- Hf2TiTaO8 (P2), in the Hf2TiVO8 lattice: DFT (PBEsol) nearest-neighbor distance averaged over all atoms 1.953 Å, Ta-site bond length averaged over the 6 nearest neighbours 1.970 Å
- PtIr2Al6 (Pmmm): DFT (PBEsol) DOS within ~0.2 eV of E_F 0.396 states/eV per atom
- BiPb2NbO6 (Amm2): HSE06@PBE theoretical energy band gap 2.45 eV
- VCr2O6 (P4_2/mnm): PBE+U average volume per atom 10.2 Å³/atom